Simulation summary

Within r2SCAN, ordered Mg0.4Cd0.2Zn0.4S (I-4m2) is found to have a root-mean-square displacement of magnesium along the c axis at 298 K of 0.113 Å, an rms vibrational amplitude of magnesium in a direction perpendicular to c at 298 K of 0.113 Å, a root-mean-square displacement of cadmium along the c axis at 298 K of 0.123 Å, an rms vibrational amplitude of cadmium in a direction perpendicular to c at 298 K of 0.127 Å, a root-mean-square displacement of zinc along the c axis at 298 K of 0.114 Å and an rms vibrational amplitude of zinc in a direction perpendicular to c at 298 K of 0.107 Å.
BiK3F7 (Cm) was studied in r2SCAN, where its ΔE_f equals -2.7 eV/atom.
Within r2SCAN + SOC, hole-type charge carriers in tetragonal chalcocite (copper(I) sulfide) (remark: The undoped crystal's own electrons and holes change the coefficient by 10 μV/K or more up to 10¹⁹ per cm³ at 900 K, and the second set's often at heavier doping and lower temperature too. Those values, of which some even have their sign reversed, hang on the gap, and on giving electrons and holes the same relaxation time. r2SCAN usually makes a gap too narrow. HSE06 gives these bands a gap of 1.73 eV) is found to have a Seebeck coefficient at 300 K and a carrier concentration of 1e+20 cm⁻³ of 294 μV K⁻¹ and a Seebeck coefficient at 300 K and a carrier concentration of 1e+21 cm⁻³ of 137 μV K⁻¹.
BaPd(SeO3)2 (C2/c) was studied in r2SCAN + SOC, where its intrinsic carrier concentration at 900 K equals 4.4e+15 cm^-3.
Within r2SCAN, Pt2CoHf6 (Amm2) is found to have a principal component of the electric field gradient at the platinum site of 28.7 ×10²¹ V/m² and an asymmetry parameter of the electric field gradient at Pt of 0.86.
Within r2SCAN+rVV10, KHgI3·H2O (Pna21) is found to have a magnitude of C_Q(Hg) of 160 MHz and a max. NQR freq. (Hg) of 89.3 MHz.
LaCuFeO6 (P1) was studied in r2SCAN+U, where its √⟨u²⟩ per Cartesian component for La at 298 K equals 0.091 Å, its √⟨u²⟩ per Cartesian component for Cu at 298 K equals 0.093 Å, its √⟨u²⟩ per Cartesian component for Fe at 298 K equals 0.085 Å and its √⟨u²⟩ per Cartesian component for O at 298 K equals 0.120 Å.
a-SiO2 with an Os3Ta metal gate was studied in r2SCAN (remark: a learned potential made the glass), where its work per unit area to separate the interface without relaxation equals 1.422 J m-2.
Within GW (G₀W₀@r2SCAN), V2NbO6 (P1) is found to have a computed minimum direct energy gap of 1.15 eV and a computed energy gap including spin-orbit interaction of 1.13 eV.
Within GW (G₀W₀@r2SCAN), ScCuBaTe2S (Cmcm) is found to have a computed E_g of 1.3 eV.
Within r2SCAN+U, Mn3CoMgO8 (Cm) is found to have a saturation magnetisation μ_0M_s of 0.50 T.
Within r2SCAN + SOC, CaMnCuC (P4/nmm) is found to have a Mn orbital magnetic moment (spin quantization axis along c) of 0.023 μ_B and a m_orb(Mn) for M ∥ a of 0.011 μ_B.